Sr3NbN3 in P63/m
functional: r²SCAN shifted to the HSE06 gap
zero-frequency electronic refractive index: 2.75
electronic dielectric constant: 7.55
589 nm refractive index: 2.32
long-wavelength Δn: 0.883
birefringence at a wavelength of 589 nm: 0.486
direct absorption edge (α = 1 μm⁻¹): 1.50 eV

calcium lanthanum yttrium selenide (CaLa$_{4}$Y$_{3}$Se$_{8}$) in R$\bar{3}$m
functional: r²SCAN+rVV10
reflectance dip wavelength: 420 nm
reflectivity at the dip: 7 %